Simulation summary

DFT-PBEsol run on Al, In(Al), doped with 3.7% indium finished: electronic density of states near the Fermi level (within about 0.4 eV) = 0.421 states/eV per atom
DFT-PBE run on Hf2ZrTiN4 [P2/m], O substituting for N (next to 3 Hf, 2 Ti and 1 Zr), 25% O finished: electronic density of states near the Fermi level (within about 0.4 eV) = 0.362 states/eV per atom
DFT-PBEsol run on ZnSiBi2 [I-42d] finished: electronic density of states near the Fermi level (within about 0.4 eV) = 0.096 states/eV per atom
GFN1-xTB (tight binding) run on NbMoSe4 [P-6m2, #187], As(Se) (next to 3 Nb), doped with 6.25% arsenic finished: electronic density of states near the Fermi level (within about 0.4 eV) = 0.641 states/eV per atom
DFT (r2SCAN) run on A15 Nb3Sn [Pm-3n], neutral Sn vacancy, 32-atom cell (remark: doubtful: the average over energy may be far from the value at the Fermi level itself, and can even change the other way) finished: electronic density of states near the Fermi level (within about 0.4 eV) = 1.138 states/eV per atom
DFT-PBE run on Na2Mn2CS [P4mm, #99] finished: electronic density of states near the Fermi level (within about 0.4 eV) = 0.581 states/eV per atom, DOS spin polarization near E_F = -19.72 %, maximum site-projected spin moment = 1.436 μ_B
DFT (r2SCAN) run on Sm3InN [Pm-3m] finished: electronic density of states near the Fermi level (within about 0.4 eV) = 1.930 states/eV per atom, DOS spin polarization near E_F = 63.41 %, maximum site-projected spin moment = 5.255 μ_B
DFT-PBE run on TaNbCN [P3m1, #156], ε_biaxial = -0.5%, strain plane (0001) finished: electronic density of states near the Fermi level (within about 0.4 eV) = 0.386 states/eV per atom